When Li<sub>Cr</sub> in L12 CrPt<sub>3</sub> (Pm-3m) (1 in 8) is calculated with PET-OMat-S (machine-learned potential), the substitutional energy is -0.70 eV.
We ran GGA-PBEsol on the (111) surface of VRu3 (Pm-3m) (8.7 Å film) and found that its density of electronic states g(E) within roughly 0.2 eV on either side of the Fermi level is 1.012 states/eV per atom.
We ran PET-MAD-S 1.6 (machine-learned potential) on Si<sub>Al</sub> (next to 4 As) in Al<sub>3</sub>As<sub>2</sub>Sb (Pmn2<sub>1</sub>) (1 in 12) and found that its substitutional energy is 1.49 eV.
We ran r²SCAN on In<sub>Ir</sub> in FeIr<sub>3</sub> (Pm-3m) (1 in 24) (remark: doubtful) and found that its M<sub>tot</sub> per cell is 30.02 μ_B.
When P<sub>Sb</sub> in cubic Ti<sub>3</sub>Sb (1 in 8) is calculated with GGA-PBEsol, the substitutional energy is -0.83 eV.
When BaSrAu<sub>4</sub> (100) (Immm) (9.5 Å film) is calculated with HSE, the calculated E<sub>g</sub> is 0.00 eV.
We ran PET-MAD-S 1.6 (machine-learned potential) on the (11-20) surface of VTa2NbC4 (R-3m) (6.2 Å film) and found that its surface formation energy is 3.45 J/m^2.
We ran r2SCAN+D3(BJ) on Te<sub>In</sub> in indium sulfide (R-3c) (1 in 16) and found that its substitutional energy is 3.56 eV.
We ran TM on P<sub>As</sub> (site 3 of 7) in In<sub>6</sub>GaAs<sub>7</sub> (Cm) (1 in 21) (remark: doubtful: it includes the strain energy of another functional's geometry) and found that its substitutional energy is 0.03 eV.
When Cu<sub>4</sub>CrFeSn<sub>2</sub>S<sub>8</sub> (I-4m2) is calculated with r²SCAN, the net spin moment is 0.50 μB/atom.
When a (100) film of Sc4GeS3 (about 8 Å thick) is calculated with GGA-PBEsol, the lattice parameter a is 5.227 Å, the lattice parameter b is 10.46 Å, the mean nearest-neighbor separation is 2.542 Å and the vertical distance between the top and bottom atoms is 5.669 Å.
We ran v2-sregTM on a (100)-oriented slab of YPd<sub>2</sub>Si<sub>2</sub> (about 8 Å thick, with Au for the outermost Pd) (remark: doubtful) and found that its density of electronic states g(E) within roughly 0.2 eV on either side of the Fermi level is 0.484 states/eV per atom.